First-principles data

Calculations on a Ga atom (bonded to 5 O; to 4 O without the defect; 3.60 Å from the defect) at interstitial H (charge -1; as a hydroxyl; nearest metals Zn at 2.4 Å, Zn at 2.5 Å, In at 2.6 Å, Zn at 3.0 Å and Ga at 3.4 Å) in non-crystalline InGaZnO4 with r²SCAN (remark: not checked against measurements; a learned potential made the glass; metals trap two of the electrons, and in HSE06 such forms are almost never as stable as charge +1; without the cell's charged background, about 0.2 eV higher per unit of positive charge; with the core hole its sign may differ) yield an initial-state Ga 1s binding-energy shift (relative to its element's mean in the defect-free film) of -0.25 eV and an initial-state Ga 1s binding-energy shift (relative to the same atom without the defect) of -0.02 eV.